Simulation summary

[r2SCAN meta-GGA] Ce3Si2S8Cl (C2/c): mean Ce Bader volume = 20.3 Å^3, mean Si Bader volume = 5.2 Å^3, mean S Bader volume = 28.1 Å^3, mean Cl Bader volume = 33.3 Å^3
[r2SCAN+rVV10] Cs3TlU2Te6 (C2/m): mean Cs Bader volume = 40.8 Å^3, mean Tl Bader volume = 32.1 Å^3, mean U Bader volume = 23.6 Å^3, mean Te Bader volume = 48.7 Å^3
[r2SCAN+rVV10] MgTe2F10 (Ibam): mean Mg Bader volume = 5.2 Å^3, mean Te Bader volume = 15.3 Å^3, mean F Bader volume = 14.0 Å^3
[r2SCAN meta-GGA] ScMgCu2 (Fm-3m): mean Sc Bader volume = 11.4 Å^3, mean Mg Bader volume = 5.9 Å^3, mean Cu Bader volume = 23.3 Å^3